First-principles data

r2SCAN+rVV10 predicts that a free-standing (101) film of 8 cation layers cut from polar orthorhombic (Pca21) Hf0.5Zr0.5O2 (polar axis c, Hf and Zr in alternate planes, with 1 H2O taken up on each face per 37 Å² cell) (remark: not checked against measurements; it may have no barrier to the lower form; sensitive to the arrangement of H; only metastable) has a vacuum level offset ΔE_vac (positive polar face minus negative polar face) of -1.90 eV and an ionisation potential shift relative to the clean slab (measured from the bulk valence band maximum, averaged over the two faces) of 0.27 eV. r2SCAN on r2SCAN+rVV10 geometries gives a free-standing (011) slab of polar orthorhombic (Pca21) HfO2 with 8 cation layers (polar axis c, with 1 × (O²⁻ added on the positive face and O²⁻ taken off on the negative face) per 37 Å² cell) (remark: not checked against measurements; it may have no barrier to the lower form; only metastable) a vacuum level offset ΔE_vac (positive polar face minus negative polar face) of 1.68 eV. LDA on r2SCAN+rVV10 geometries predicts that a free-standing (001) slab of polar orthorhombic (Pca21) ZrO2 with 6 cation layers (2 H2O added per 27 Å² cell on each of the two surfaces, polar c axis, (+) and (−) faces those of the as-cut slab) (remark: not checked against measurements; the film left that phase as it relaxed, and what it became depends on the search; sensitive to the arrangement of H) has a vacuum level offset ΔE_vac (positive polar face minus negative polar face) of -0.35 eV.